Simulation summary

| formula | symmetry | functional | remark | electro-optic coefficient r22 [pm/V] | electro-optic coefficient r12 [pm/V] | electro-optic coefficient r61 [pm/V] | electro-optic coefficient r32 [pm/V] | electro-optic coefficient r43 [pm/V] | electro-optic coefficient r63 [pm/V] |
|---|---|---|---|---|---|---|---|---|---|
| Mg3CaSi4O12 | C2, #5 | r²SCAN | signs depend on the cell's orientation | 0.64 | 0.51 | 0.33 | -0.27 | -0.23 | -0.22 |